Simulation summary

Within vdW-DF-cx, trigonal La4P2Br3 in P-3m1, #164 is found to have a density of 5.37 g/cm³, an energy above competing phases of 7 meV/atom and a states at Fermi level of 0.44 per eV per atom.

Within r2SCAN, orthorhombic SnTi2CaO6 in Amm2, #38 is found to have a density of 4.54 g/cm³ and a cohesive energy of 6.14 eV/atom.

Within r2SCAN, orthorhombic SnCu2Tl2Te4 (112) in Ibam, #72 is found to have a surface energy of 0.18 J/m².

chalcopyrite magnesium silicon phosphide in I-42d, #122 was studied in r²SCANh, of the electrons alone, at long wavelengths, where its birefringence equals 0.046 and its refractive index equals 2.704.

Within r2SCAN, PbGa2O4 in Ama2 is found to have a mean linear thermal expansion at 300 K in the full quasi-harmonic approximation by r2SCAN of 6.3 10⁻⁶/K and a share of the positive part of the expansion at 300 K that modes with a negative Grüneisen parameter cancel, by r2SCAN of 5 %.

orthorhombic RbGe3As3 in Pnma, #62 was studied in Boltzmann equation in r²SCAN+rVV10, where its share of the lattice thermal conductivity that is tunnelling between modes at 300 K by the Boltzmann equation in r2SCAN equals 4.00 %, its ratio of the lattice thermal conductivity in r2SCAN with dispersion forces at 300 K in the best direction to that in the worst equals 13.17, its lattice thermal conductivity in r2SCAN with dispersion forces at 300 K in the worst direction equals 0.43 W/(m K), its mean width of the phonons, as a share of their frequency, in r2SCAN with dispersion forces at 300 K equals 1.0 % and its mean lattice thermal conductivity at 300 K by the Boltzmann equation in r2SCAN equals 2.44 W/(m K).

Within PBEsol, monoclinic AgIrNd2 (001) in P21/m, #11 is found to have a work function of 2.56 eV.

Within r2SCAN, rhombohedral TaBSe in R-3m, #166 is found to have a net magnetic moment of 0.00 μB per atom.

Within r²SCAN+U, tetragonal V2YGdO8 in I-4m2, #119 is found to have a bulk modulus of 137 GPa.

half-Heusler CoVGe was studied in r2SCAN, where its net magnetic moment equals 0.00 μB per atom.

CaCrO4 in I41/amd was studied in a calculation of effective masses (r²SCAN on HSE06's structure, without spin-orbit coupling), where its density-of-states mass of the electrons equals 1.42 mₑ, its density-of-states mass of the holes equals 6.31 mₑ, its mean hole mass equals 5.12 mₑ, its electrons' least distance to the next band, among the states near their edge equals 0.32 eV, its electron mass in the lightest direction equals 1.39 mₑ and its electron mass in the heaviest direction equals 1.52 mₑ.

rhombohedral Sm6SbO12 in R-3, #148 was studied in Meep, on r²SCAN with the gap of HSE06, where its wire-grid extinction ratio at 248 nm equals 0.3 dB and its wire-grid transmittance at 248 nm equals 99 %.